DFT results

skutterudite Ru₄CeP₁₂
functional: MS2
cell length a: 8.034 Å
expt.: a = 8.038 Å (filled skutterudite)

tetragonal sodium tetrathioantimonate (space group P-42₁c)
functional: HSE06
remark: the highest of several in any direction
ωLO(Γ): 412 cm⁻¹

cubic perovskite barium metatitanate
functional: vdW-DF-cx
stiffness matrix element C33: 318 GPa
stiffness matrix element C44: 127 GPa
stiffness matrix element C66: 127 GPa
expt.: C44 = 108 GPa (cubic, single crystal, paraelectric phase)

wurtzite GaN (space group P63mc), on the r2SCAN structure
functional: CAM-B3LYP
computed Eg: 6.2 eV
expt.: band gap = 3.4 eV (hexagonal)